Compound & Symmetry & Functional & Remark & E$_{f}$ [eV atom⁻¹] & lab value \\
\hline
Pt5 Te1 & #12 & vdW-DF3-opt2 & - & 0.1 & - \\
Hf1 S8 Zr3 & #10 & HSE06+D3(BJ) & doubtful: it includes the strain energy of another functional's geometry & -1.9 & - \\
lithium iodate & #173 & PBEsol & - & -1.1 & formation enthalpy = -120.31 kcal/mol (298 K) \\
Hg1 Te5 Zn4 & #44 & SG4 & doubtful: it includes the strain energy of another functional's geometry & -0.3 & - \\